DFT results

* HfAlS in P4/nmm, fixed HfGaS cell: r2SCAN-L mean density of states in a window of roughly ±0.2 eV centred on E_F 0.329 states/eV per atom
* YTl₂BiSeS₃ in Pm: GW (G0W0@PBEsol) calculated E_gap 1.28 eV